Computed values

With OFR2, we obtain for alpha-SrSiO3 [C2/c] (+3.6% biaxial strain in the (001) plane) a calculated band gap of 4.5 eV. Calculations on ZrNbN2 [P4/mmm] (+2.25% shear strain between [110] and [001]) with rMS-RPBEl yield a calculated band gap of 0.0 eV.